First-principles data

GeSi3C4 [P-4m2], -1.5% uniaxial strain along [001] by DFT-r2SCAN => static dielectric constant κ 10.0
triclinic KSnS₃ [P-1] by DFT-r2SCAN => static dielectric constant κ 9.9
CaGaAlSe2S2 [P21], -1.6% biaxial strain in the (010) plane by DFT-PBEsol => static dielectric constant κ 10.3
monoclinic LiPbBr₃ [P2₁/m] by DFT-PBEsol => static dielectric constant κ 10.8
orthorhombic BeMg₃Se₂Te₂ [Pmm2] by DFT-PBEsol => static dielectric constant κ 8.6
KNaMg2As2 [P4mm] by r²SCAN+D4 => static dielectric constant κ 13.7
Al2SeS [P2/m] by BLYP+D3(BJ) => static dielectric constant κ 8.1
trigonal RbNaZn₂As₂ [P-3m1], in the unit cell of RbNaZn₂P₂ by DFT-PBEsol (remark: doubtful) => static dielectric constant κ 14.7
monoclinic KLu₂TaO₆ [C2/m] by DFT-r2SCAN => static dielectric constant κ 15.8
rhombohedral MgCd₂ZnS₄ [R3m] by DFT-PBEsol => static dielectric constant κ 8.9
CdBe2S2Se [Imm2], +1.6% uniaxial strain along [100], other dimensions held by DFT-PBEsol => static dielectric constant κ 9.3
LiCuAl2S4 [I-4], on the lattice of LiCuAl2Se4 by DFT-PBEsol => static dielectric constant κ 9.3
orthorhombic ZrO₂ [Pca2₁], sheared by +2.4% between the [001] and [010] axes by DFT-PBEsol => static dielectric constant κ 26.3; vs experimental value: ZrO2 (phase not stated): static permittivity = 24 (approximate, gate dielectric)
vacancy-ordered double perovskite Rb₂SnCl₆ [Fm-3m], -2% axial strain in the [001] direction by DFT-r2SCAN => static dielectric constant κ 6.3
akimotoite (MgSiO3) [R-3], -1.5% uniaxial strain along [1-100] by DFT-r2SCAN => static dielectric constant κ 9.1; vs experimental value: unstrained MgSiO3 (phase not stated): static permittivity = 6 (ceramic, at 1 MHz)
wurtzite ZnS [P63mc], +1.5% shear strain between [0001] and [1-100] by DFT-PBEsol => static dielectric constant κ 8.8; vs experimental value: unstrained ZnS (zincblende, F-43m): static permittivity = 8.1
CdIn2SnO6 [R3] by DFT-r2SCAN => static dielectric constant κ 12.1
MgAl₂O₄ spinel, -1.2% axial strain in the [111] direction by r²SCAN+D3(BJ) => static dielectric constant κ 7.7; vs experimental value: unstrained MgAl2O4 (spinel, Fd-3m): static permittivity = 8.5
monoclinic FrAgCu₂Se₂ [C2/m] by r²SCAN+D3(BJ)-ATM => static dielectric constant κ 6.5
Cs3TaSe2Po2 [Fmm2] by DFT-r2SCAN => static dielectric constant κ 7.3
tetragonal Sr₃Al₂O₆ [I4/mmm] by DFT-PBEsol => static dielectric constant κ 13.0
monoclinic CdInGaSe₂Te₂ [C2], +2.4% strain along [001], no Poisson relaxation by DFT-PBEsol (remark: doubtful) => static dielectric constant κ 12.2
tetragonal CsAgC₂ [P4₂/mmc] by DFT-PBEsol => static dielectric constant κ 6.4
rhombohedral Ga₂Sc₃N₅ [R3m] by DFT-PBEsol => static dielectric constant κ 12.5